Computed values

InAlSi2Se6 in I4/mcm by r2SCAN+rVV10 -> volume 29 Å³ per atom
AlO in P6_3/mmc by DFT-r2SCAN -> volume 12 Å³ per atom
AgBe6Au11O24 in Cm by r2SCAN+rVV10 -> volume 12 Å³ per atom
cubic YHO in F-43m by DFT-r2SCAN -> volume 12 Å³ per atom
SnGe2O4 in Pbam by DFT-r2SCAN -> volume 14 Å³ per atom
CoMnO4 in Pmm2 by r2SCAN+U+rVV10 -> volume 10 Å³ per atom
LiAlN in P-3m1 by DFT-r2SCAN -> volume 10 Å³ per atom
ZrPdAu2 in Pmmn by DFT-r2SCAN -> volume 17 Å³ per atom
NbP2 in C2/m by DFT-r2SCAN -> volume 16 Å³ per atom
Sr5Bi2Te2 in Cmcm by r2SCAN+rVV10 -> volume 40 Å³ per atom
Cs3AuI2 in P4/mmm by r2SCAN+rVV10 -> volume 44 Å³ per atom
Ta3InC2 in P63/mmc by DFT-r2SCAN -> volume 14 Å³ per atom